DFT results

Q: What does r2SCAN meta-GGA give for kesterite Cu2ZnSiSe4?
A: The volume is 21 Å³ per atom.

Task: estimate the Boltzmann equation in r2SCAN+rVV10 result for rhombohedral TlHg3Cd3SnSb3Se12 (R3) (temperature: 300).
Answer: mean lattice thermal conductivity at 300 K by the Boltzmann equation in r2SCAN 0.27 W/(m K), lattice thermal conductivity in its worst direction at 300 K by the Boltzmann equation in r2SCAN 0.23 W/(m K), ratio of the best direction's lattice thermal conductivity to the worst's at 300 K by the Boltzmann equation in r2SCAN 1.57, mean width of the phonons, as a share of their frequency, in r2SCAN with dispersion forces at 300 K 4.4 % and share of the lattice thermal conductivity that is tunnelling between modes in r2SCAN with dispersion forces at 300 K 46 %

Task: estimate the r2SCAN+U result for the (111) surface of Cu2Ta4O11 (C2) (remark: perhaps lowered by a distortion).
Answer: surface energy 1.1 J/m²

Q: What does r2SCAN meta-GGA give for monoclinic SnNb2O6 (C2/c)?
A: The net magnetic moment is 0.0 μB per atom.